crystal & case & functional & remark & result \\
\hline
α-cristobalite SiO2(101) slab with 4.9 single Si–OH groups per square nanometer of surface & reaction Y-O-H* + GaMe3 → Y-O-GaMe2* + CH4 (next cycle's ligand exchange; following O-H* + YCp3 → O-Y(C5H5)2* + CpH and then O-Y(C5H5)2* + H2O → O-Y(C5H5)(OH)* + CpH and then O-Y(C5H5)(OH)* + H2O → O-Y(OH)2* + CpH; the grafted Y is bonded to three O and one OH of the surface), A_cell = 1.63 nm² & RPBE//r2SCAN+rVV10 & not checked against measurements; a surface group had already gained or lost an atom, unlike in the equation; the starting fragment isn't quite the equation's & reactant adsorption energy (negative if bound) -0.39 eV; energy of reaction ΔE_r (reactants and products both separated) -1.04 eV; reaction energy from isolated reactants to adsorbed products (before desorption) -0.98 eV; E_des of the gas-phase product -0.06 eV \\
clean (001) surface of germanium with 2×1 periodicity & reaction Si(SiH3)4(g) → Si(SiH3)3* + SiH3* (dissociative adsorption; the two halves go to facing atoms of two dimer rows) at whichever two nearby dimer atoms give the lowest path (bare Ge and bare Ge), in-plane supercell area 2.56 nm² & RPBE//r2SCAN+rVV10 & not checked against measurements & adsorption energy before reaction (negative if bound) 0.80 eV; product energy referenced to the separated reactants -0.27 eV; best-site reaction energy, separated reactants to product (best of the sites found) -0.77 eV \\
OH-passivated Si(111) with one OH per outermost Si atom & etch step (*Si)3Si(OH) + HCl(g) → (*Si)2SiCl(OH) + *SiH (HCl breaking the Si-Si back bond), A_cell = 1.15 nm² & RPBE//r2SCAN+rVV10 & not checked against measurements; a proton is already shared or passed in the adsorbed state & reactant adsorption energy (negative if bound) -0.03 eV \\